HSE06 run on baddeleyite-type HfO2, defect pair of substitutional F on the O site and substitutional N on the O site (FO–NO) finished: metastable (+5/+4) CTL above the VBM = 1.27 eV, metastable (+5/+4) CTL below the CBM = 4.42 eV, metastable (+4/+3) CTL above the VBM = 0.84 eV, metastable (+4/+3) CTL below the CBM = 4.85 eV, metastable (+3/+2) CTL above the VBM = 1.53 eV, metastable (+3/+2) CTL below the CBM = 4.16 eV
HSE06 run on monoclinic O2Zr, defect pair of substitutional Cl on the O site and substitutional Sc on the Zr site (ClO–ScZr) finished: metastable (+3/+2) CTL above the VBM = 0.12 eV, metastable (+3/+2) CTL below the CBM = 5.08 eV, metastable (+2/+1) CTL above the VBM = 1.10 eV, metastable (+2/+1) CTL below the CBM = 4.11 eV, metastable (+1/0) CTL above the VBM = 0.66 eV, metastable (+1/0) CTL below the CBM = 4.55 eV